According to rev-vdW-DF2, W substituting for one Si atom in the outermost atomic layer of Si-terminated CoSi2(111) (W relaxes off the site) (remark: this method missed its lab check on pure metals; the thin clean slab is slightly more stable with its upper planes slid) has a substitution energy (W taken from solid W, Si returned to solid Si) of 1.45 eV and a segregation energy (from the like site 6.1 Å deep, negative if this site is favored) of 0.62 eV.
According to rev-vdW-DF2, one S atom filling a single Nb vacancy 4.1 Å beneath the Si-terminated (10-12) facet of NbSi2 (S relaxes off the site) (remark: this method missed its lab check on pure metals) has a substitution energy (S taken from gaseous H2S minus H2, Nb returned to solid Nb) of 3.76 eV.
According to rev-vdW-DF2, a single Mg dopant replacing a host atom 4.6 Å under the Nb(110) surface (remark: this method missed its lab check on pure metals) has a substitution energy (Mg taken from solid Mg, Nb returned to solid Nb) of 0.83 eV.
At the rev-vdW-DF2 level, a single Br dopant replacing a host atom 4.4 Å under the Mo(110) surface (remark: this method missed its lab check on pure metals) shows a substitution energy (Br taken from gaseous HBr minus ½ H2, Mo returned to solid Mo) of 3.32 eV.
At the RPBE on rescaled rev-vdW-DF2 geometries level, a single B dopant replacing a host atom 4.4 Å under the Ru(10-11) surface (remark: the same calculation in rev-vdW-DF2 missed its lab check on pure metals) shows a substitution energy (B taken from gaseous BH3 minus 3/2 H2, Ru returned to solid Ru) of 1.03 eV.
According to r2SCAN+rVV10 on rescaled rev-vdW-DF2 geometries, one W atom filling a single Mo vacancy 2.4 Å beneath the Si-terminated (110) facet of Mo3Si (remark: the same calculation in rev-vdW-DF2 missed its lab check on pure metals) has a substitution energy (W taken from solid W, Mo returned to solid Mo) of 0.31 eV and a segregation energy (from the like site 4.1 Å deep, negative if this site is favored) of -0.06 eV.
At the RPBE on rescaled rev-vdW-DF2 geometries level, a single S_Si defect 4.4 Å beneath the Si-terminated (111) surface of C54-TiSi2 (axes a < b < c) (remark: the same calculation in rev-vdW-DF2 missed its lab check on pure metals; the clean surface is partly reconstructed) shows a substitution energy (S taken from gaseous H2S minus H2, Si returned to solid Si) of 0.59 eV.
At the RPBE on rescaled rev-vdW-DF2 geometries level, one P atom filling a single Ta vacancy 4.0 Å beneath the Al-terminated (110) facet of Al3Ta (P relaxes off the site) (remark: the same calculation in rev-vdW-DF2 missed its lab check on pure metals) shows a substitution energy (P taken from gaseous PH3 minus 3/2 H2, Ta returned to solid Ta) of 2.15 eV.
At the rev-vdW-DF2 level, one Ge atom filling a single Ta vacancy 1.2 Å beneath the Si-terminated (10-12) facet of TaSi2 (Ge relaxes off the site) (remark: this method missed its lab check on pure metals) shows a substitution energy (Ge taken from solid Ge, Ta returned to solid Ta) of 1.91 eV and a segregation energy (from the like site 4.2 Å deep, negative if this site is favored) of -2.37 eV.
At the RPBE on rescaled rev-vdW-DF2 geometries level, P in place of one Si atom 0.5 Å below the Si-terminated tetragonal WSi2(112) surface (remark: the same calculation in rev-vdW-DF2 missed its lab check on pure metals) shows a substitution energy (P taken from gaseous PH3 minus 3/2 H2, Si returned to solid Si) of -0.27 eV and a segregation energy (from the like site 4.4 Å deep, negative if this site is favored) of -0.51 eV.
At the r2SCAN+rVV10 on rescaled rev-vdW-DF2 geometries level, P-substituted Cu(111) (one host atom replaced in the top layer) (remark: the same calculation in rev-vdW-DF2 missed its lab check on pure metals) shows a substitution energy (P taken from gaseous PH3 minus 3/2 H2, Cu returned to solid Cu) of -1.06 eV and a segregation energy (from the like site 4.1 Å deep, negative if this site is favored) of -1.01 eV.
According to rev-vdW-DF2, one iridium atom incorporated on the silicon sublattice of NiSi at 0.3 Å below the Ni/Si-terminated (111) face (axes b < a < c, Ir relaxes off the site) (remark: this method missed its lab check on pure metals) has a substitution energy (Ir taken from solid Ir, Si returned to solid Si) of 1.36 eV and a segregation energy (from the like site 4.9 Å deep, negative if this site is favored) of -0.74 eV.
At the RPBE on r2SCAN geometries level, substitutional Mo on the Ru site in amorphous Ru80P20 (mean over sites) (remark: not checked against measurements; a learned potential made the glass) shows a substitution energy (against bulk Mo and bulk Ru) of -0.43 eV.
According to RPBE on r2SCAN geometries, Ga on Ta's site in amorphous Ta2N (mean over sites) (remark: not checked against measurements; a learned potential made the glass) has a substitution energy (against bulk Ga and bulk Ta) of 1.48 eV.
At the RPBE on rescaled rev-vdW-DF2 geometries level, Ta in place of one Ti atom 4.0 Å below the Al-terminated Al3Ti(110) surface (remark: the same calculation in rev-vdW-DF2 missed its lab check on pure metals) shows a substitution energy (Ta taken from solid Ta, Ti returned to solid Ti) of 0.22 eV.
According to BEEF-vdW on rescaled rev-vdW-DF2 geometries, indium incorporated at one aluminum lattice site in the surface plane of Al-terminated gamma-phase TiAl(110) (indices of the four-atom cell) (remark: the same calculation in rev-vdW-DF2 missed its lab check on pure metals) has a substitution energy (In taken from gaseous InH3 minus 3/2 H2, Al returned to solid Al) of -2.08 eV and a segregation energy (from the like site 5.5 Å deep, negative if this site is favored) of -0.87 eV.